Cu2MnSnSSe3 (space group Cm)
functional: DFT-PBEsol
electronic density of states near the Fermi level (within about 0.2 eV): 0.200 states/eV per atom
spin polarization ratio near the Fermi energy: 15.35 %
maximum site-projected spin moment: 3.926 Bohr magnetons